Simulation summary

monoclinic Ba₄S₃O [#12]
functional: PBEsol
volume: 28.1 Å³/atom

triclinic ordered CsSbS₀.₅Se₁.₅ [#1]
functional: HSE06
formation energy: -0.79 eV/atom

tetragonal RhCu₈ [#139]
functional: r²SCAN+rVV10
density of states within about 0.2 eV of the Fermi level: 0.410 states/eV per atom

triclinic MgHg₃Zn₂S₂Se₄ [#1]
functional: HSE06
formation energy: -0.68 eV/atom

cubic Li₂CdSn [#216]
functional: PET-MAD-S 1.6 (machine-learned potential)
shear modulus (Hill average): 22.66 GPa
Young's modulus (Hill average): 57.60 GPa
elastic constant C11: 52.95 GPa
elastic constant C12: 36.43 GPa
elastic constant C44: 43.26 GPa
Poisson's ratio (Hill average): 0.271

Na2YBiTe4 [P2/m]
functional: PBEsol
remark: doubtful
hole mass (harmonic mean over directions): 0.356 m_e

InZn3GaSe6 [R3m]
functional: HSE06+D3(BJ)
formation energy: -0.69 eV/atom

Sn3SiGe4 [Amm2], +0.5% biaxial strain in the (100) plane
functional: PBEsol
remark: without LO-TO splitting
highest zone-center phonon: 330 cm-1

alpha-V2O5 [Pmmn], +0.75% shear strain between [010] and [100]
functional: r2SCAN
static dielectric constant: 16.6
measured: unstrained V2O5 (Pmmn): static permittivity = 14

hexagonal Na₂LiSb [#194]
functional: mBEEF
calculated band gap: 1.52 eV

tetragonal YHf₂NbO₈ [#82]
functional: MACE-MPA-0 (machine-learned potential)
volume: 11.9 Å³/atom

tetragonal CrAu₂Pd [#123]
functional: vdW-DF-cx
magnetic moment: 1.04 μB/atom